the CsGaP(100) surface in Immm (7.7 Å thick film) was studied in HSE06, where its calculated minimum vertical band gap equals 1.264 eV.
Sn2PtS6 in C2/m was studied in r2SCAN+D3(BJ), where its electron effective mass equals 0.46 mₑ.
Within PBEsol, the Sc3VRu4(110) surface in P4/mmm (10.9 Å thick film) is found to have a work function Φ of 4.14 eV.
Within r2SCAN, the neutral tellurium vacancy (V_Te) (site 2 of 7) in Cd3Zn4Te7 in P1 (relative to the pure elements, supercell of 42 atoms) is found to have a defect formation energy of 2.82 eV.
TiPt7 in I4/mmm was studied in r2SCAN+SOC (remark: doubtful: it includes the strain energy of another functional's geometry), where its ΔEf equals -0.48 eV per atom.
Within r2SCAN, Rb2MoO2S2 in C2/c is found to have a volume per atom of 25.8 Å3/atom.
Within PBEsol, the (001) surface of HfRhAs in Pnma (11.3 Å film) is found to have an average DOS within approximately ±0.2 eV of the Fermi level of 0.413 states/eV per atom.
the CuZnGaSe3(010) surface in Cm (7.9 Å thick film) was studied in r2SCAN+rVV10 (remark: doubtful: it includes the strain energy of another functional's geometry), where its surface energy σ equals 0.52 J/m^2.
Within PBEsol, As substituting for Si (site 4 of 4) in CoPd3Si4 in Pm (1 in 16) is found to have an average DOS within approximately ±0.4 eV of the Fermi level of 0.289 states/eV per atom.
Within r2SCAN, Hf3Co2Ge3 in Cmcm is found to have an average DOS within approximately ±0.4 eV of the Fermi level of 0.630 states/eV per atom.
Zn substituting for In (site 1 of 2) in ScInAlN3 in P3m1 (1 in 6) was studied in LDA (remark: doubtful: it includes the strain energy of another functional's geometry), where its energy of substitution equals 0.97 eV.
The neutral tin vacancy (V_Sn) (site 2 of 2) in USn3 in P4/mmm (32-site supercell) was studied in PBEsol, where its mean outward relaxation of the nearest neighbours around the defect equals -0.051 Å and its maximum host-atom displacement Δr_max equals 0.109 Å.
Within r2SCAN+rVV10, a hafnium atom occupying a scandium lattice site (Hf_Sc) in Lu2ScAlO6 in R3 (1 in every 4 substituted) is found to have a total spin moment ms of the cell of 1 μ_B and a maximum site-projected spin moment of 0.104 μ_B.
the Heusler VNi2Al(110) surface (8.1 Å thick film) was studied in r2SCAN, where its mean NN distance equals 2.390 Å, its film thickness (nucleus to nucleus) equals 6.286 Å and its closest atom–atom distance equals 2.368 Å.
Within PBEsol, TaWGe in P-62m is found to have a wavenumber of the lowest-lying optical phonon at the Brillouin zone centre (negative if imaginary) of 71.97 1/cm.
Within HSE06, the neutral scandium vacancy (V_Sc) in ScAgZn2 in Fm-3m (relative to the pure elements, supercell of 32 atoms) (remark: doubtful: it includes the strain energy of another functional's geometry) is found to have a defect formation energy of 1.06 eV.